- C substituting for Si at the metastable form of the coincidence interface of Si-terminated NiSi2(111) with O-terminated α-quartz SiO2(0001), substituting for Si 2.1 Å from the interface plane, one solute atom per 0.88 nm², matched at 7:4 surface cells, rotated by 19.1°, SiO2 strained by 2.4% and 2.4%: DFT (r2SCAN) (remark: not checked against measurements; an idealized interface, with no sites tried inside the SiO2; the partner has distorted; the clean interface may be only metastable) segregation energy from its most stable form, off the lattice sites beside an empty Si site, in bulk NiSi2 (negative if bound) -0.84 eV